Simulation summary

orthorhombic Fe5Co3Al20 in Amm2, orthorhombic / r²SCAN / compression modulus: 123 GPa
tetragonal V3O4 in I4_1/amd, tetragonal / HSE06 / maximum local magnetic moment: 1.81 Bohr magnetons / magnetisation μ0M: 0.00 T / E(lowest non-FM order) − E(FM): -86 meV per magnetic atom
cubic Sr2YBiO6 in Pn-3, cubic / r²SCAN / volumetric mass density: 6.29 g/cc / energy relative to the most stable decomposition products: 32 meV per atom / atomization energy per atom: 5.34 eV per atom
trigonal BaNiC in P-3m1, trigonal / r²SCAN / volumetric mass density: 5.72 g/cc / energy relative to the most stable decomposition products: 78 meV per atom / atomization energy per atom: 4.81 eV per atom / electronic density of states at the Fermi level N(EF): 0.51 per eV per atom
cubic TaMoFe4 in F-43m, cubic / r²SCAN / formation energy: 0.01 eV per atom
tetragonal ZnP in P4_2/mnm, tetragonal, spin-unpolarized / r2SCAN+rVV10 / computed band-gap energy: 0.78 eV
hexagonal Co3Ga in P6_3/mmc, hexagonal / r²SCAN / atomic volume: 11.4 A^3/atom
monoclinic NaFe21O32 in C2, monoclinic / r2SCAN+U / volumetric mass density: 4.80 g/cc / energy relative to the most stable decomposition products: 23 meV per atom
monoclinic CaTi2V2N5 in C2/m, monoclinic / PBEsol / shear modulus μ: 147 GPa / modulus of elasticity: 367 GPa
Ni3Fe6TeO15 in R3c / r2SCAN+U / atomic volume: 10.3 A^3/atom
orthorhombic SnMo2O6 in Pbcn, orthorhombic / r2SCAN+U+rVV10 / magnetisation μ0M: 0.00 T / E(lowest non-FM order) − E(FM): -2 meV per magnetic atom
hexagonal Cs9MgI11 in P6_3, hexagonal / r²SCAN / atomic volume: 58.7 A^3/atom
monoclinic Rb2GeS3 in C2/m, monoclinic / r2SCAN+rVV10 / computed smallest valence-to-conduction band separation at the same k-point: 2.72 eV
WMo2O7 in P21/c / r2SCAN+rVV10 / volumetric mass density: 7.17 g/cc / energy relative to the most stable decomposition products: 47 meV per atom / atomization energy per atom: 6.21 eV per atom / electronic density of states at the Fermi level N(EF): 0.16 per eV per atom
tetragonal Ba3Os5O15 in P4/mbm, tetragonal / PBEsol / atomic volume: 12.7 A^3/atom
diopside-type CaMgGe2O6 / r²SCAN / shear modulus μ: 59 GPa / modulus of elasticity: 148 GPa
orthorhombic TaNF2 in Pbca, orthorhombic / r2SCAN+rVV10 / atomic volume: 11.8 A^3/atom
triclinic CdBr3Cl2 (10-1) in P-1, triclinic / r2SCAN+rVV10 (remark: may be polar) / E_surf: 0.31 J m-2
orthorhombic P12O25 in Pmn2_1, orthorhombic / r2SCAN+rVV10 / shear modulus μ: 39 GPa / modulus of elasticity: 91 GPa
monoclinic Ta3Pt4C in P2_1/m, monoclinic / r²SCAN / formation energy: -0.73 eV per atom
tetragonal Ca3Nd3Cu3AlO12 in P4/nmm, tetragonal / r²SCAN / formation energy: -2.70 eV per atom
cubic PbTiO3 in Pm-3m, (100) surface, another cut / r²SCAN / E_surf: 0.89 J m-2
orthorhombic ScHf2N in Immm, orthorhombic / r²SCAN / volumetric mass density: 9.84 g/cc / energy relative to the most stable decomposition products: 127 meV per atom / atomization energy per atom: 6.36 eV per atom / electronic density of states at the Fermi level N(EF): 0.64 per eV per atom
orthorhombic MnGe2 in Pmmm, orthorhombic / r²SCAN / atomic volume: 16.5 A^3/atom
hexagonal FePtGa in P6_3/mmc, hexagonal / r²SCAN / energy by which the lowest altermagnetic ordering is favored over its best non-AM competitor: -311.7 meV per magnetic atom
orthorhombic YSc2Ge in Pnma, orthorhombic / r²SCAN / maximum local magnetic moment: 0.41 Bohr magnetons / magnetisation μ0M: 0.00 T / modulus of the electron spin polarization P(EF): 0.00 % / E(lowest non-FM order) − E(FM): -15 meV per magnetic atom
orthorhombic AlGe in Pbca, orthorhombic / the RPA on formation and cohesion (on r2SCAN's orbitals) / compound formation energy from RPA total energies: -0.01 eV per atom / RPA cohesive energy: 3.55 eV per atom
Co2RuO4 in Imma / r2SCAN+U / computed band-gap energy: 0.22 eV
triclinic Cu5NbO4 in P1, triclinic / r²SCAN (remark: the magnetic order is undecided) / maximum local magnetic moment: 0.58 Bohr magnetons / magnetisation μ0M: 0.04 T / modulus of the electron spin polarization P(EF): 12 % / E(lowest non-FM order) − E(FM): -26 meV per magnetic atom
monoclinic Co2Zr2TaN5 in C2/m, monoclinic / r²SCAN / formation energy: -1.08 eV per atom
rhombohedral CaCd11Al12As12S12 in R3m, rhombohedral / r2SCAN+rVV10 / computed band-gap energy: 1.30 eV
La2BeGeSiB in P63mc / PBEsol / shear modulus μ: 73.9 GPa / modulus of elasticity: 177 GPa